Simulation summary

We ran HSE06 on r2SCAN geometries on an O atom (of a hydroxyl; neighbours Ga at 1.95 Å (which has 5 O), Zn at 2.03 Å (5 O), In at 2.26 Å (5 O); H at 1.009 Å; 1.01 Å from the defect) at an O vacancy holding two H (charge +2; as one H on metal and a hydroxyl; the missing O was bonded to 2 In, 1 Ga and 1 Zn; nearest metals Ga at 2.0 Å, In at 2.2 Å, Zn at 2.5 Å, In at 2.5 Å and Zn at 3.2 Å) in am-InGaZnO<sub>4</sub> (remark: such values missed their lab check; a learned potential made the glass) and found that its electric quadrupole coupling constant C_Q of the O-17 nucleus is -4.12 MHz and its EFG asymmetry parameter η is 0.41.